V_O with added N near the a-HfO<sub>2</sub>/a-SiO<sub>2</sub> interface (model 2), 1.0 Å deep in a-HfO<sub>2</sub>, measured from interface 1 by TASK (remark: one site in one model; the same calculation in HSE06 missed its lab check) => trap energy E<sub>T</sub> − E<sub>V</sub> for the +2/0 transition, with respect to the a-HfO<sub>2</sub> valence band 1.24 eV, trap energy E<sub>T</sub> − E<sub>V</sub> for the 0/-1 transition, with respect to the a-HfO<sub>2</sub> valence band 1.29 eV